DFT results

With HSE, we obtain for Pt₄CuSn(100) surface in C2/m (film thickness 8.8 Å) (remark: doubtful: it includes the strain energy of another functional's geometry) a surface energy of 1.43 J/m².
Calculations on the (101) surface of Sc3Rh2Pt in P4/mmm (9.1 Å film) with HSE12 (remark: doubtful: it includes the strain energy of another functional's geometry) yield a surface energy of 1.91 J/m².
Calculations on MgNb₂S₄(001) surface in Pnnm (film thickness 8.4 Å) with GGA-PBEsol yield a surface energy of 1.72 J/m².
Calculations on HfAg₃(100) surface in P4/nmm (film thickness 4.8 Å) with GGA-PBEsol yield a surface energy of 1.53 J/m².